Calculated properties

formula	space group	system	method	remark	result
cubic RuSi	#221	one Cl atom captured by the Ru monovacancy, Cl next to 6 Si and 2 Ru, including the vacancy's formation, Cl taken from Cl2 gas, removed Ru referred to the pure element	r²SCAN	not checked against measurements	solution energy E_sol excluding zero-point energy 6.37 eV; ZPE-corrected solution energy 6.39 eV
interstitial Ir in amorphous W2C	-	relaxed from the largest voids, mean over sites	r²SCAN	not checked against measurements; a learned potential made the glass; the glass settled further at some sites	formation energy in the Ir-rich limit (bulk Ir reference) 0.50 eV
H12Si108 model of a-Si:H with 10% H	-	one triplet O2 molecule, at one cell's lowest site, centred 2.8 Å from the nearest atom of the undisturbed glass, closest contact O to Si 2.49 Å	rev-vdW-DF2 on r²SCAN+rVV10 geometries	not checked against measurements; a learned potential made the glass; the search can miss sites where the gas takes an electron or reacts; for the intact gas, which may also react with the glass; the gas is partly an ion, which semilocal DFT favours; some of the gas's spin passes to the glass	solution energy E_sol (gas-phase reference, negative = bound) -0.24 eV
cubic HfN	#225	substitutional Au on the Hf site (Au_{Hf}), rich limits set by the pure elements or spontaneous vacancies, ignoring other compounds	RPBE on r²SCAN geometries	not checked against measurements	E_sol(Au), Hf-rich, μ_Au = E_bulk(Au) 5.12 eV; E_sol(Au), N-rich, μ_Au = E_bulk(Au) 4.36 eV
extra La atom in fluorosilicate glass (SiOF) with 7% F	-	charge 0, mean over cells' lowest sites	r²SCAN	not checked against measurements; the glass is a bond-switching model	formation energy in the La-rich limit (bulk La reference) 0.34 eV; solution energy relative to an isolated La atom -3.59 eV
amorphous HfSiO4	-	one N2 molecule, at one cell's lowest site, centred 2.74 Å from the nearest atom of the undisturbed glass, closest contact N to O 2.69 Å	PBE0-D3(BJ) on r²SCAN+rVV10 geometries	not checked against measurements; a learned potential made the glass	solution energy E_sol (gas-phase reference, negative = bound) 0.01 eV
a-InGaZnO4	-	one H2 molecule, at one cell's lowest site, centred 2.06 Å from the nearest atom of the undisturbed glass, closest contact H to O 2.04 Å	PBE0-D3(BJ) on r²SCAN+rVV10 geometries	not checked against measurements; a learned potential made the glass; for the intact gas, which may also react with the glass	solution energy E_sol (gas-phase reference, negative = bound) 0.16 eV
RuAl	Pm-3m	Cl trapped at a vacancy of Al, Cl next to 8 Ru and 6 Al, including the vacancy's formation, Cl taken from Cl2 gas, removed Al referred to the pure element	r²SCAN	not checked against measurements	solution energy E_sol excluding zero-point energy 4.33 eV; ZPE-corrected solution energy 4.34 eV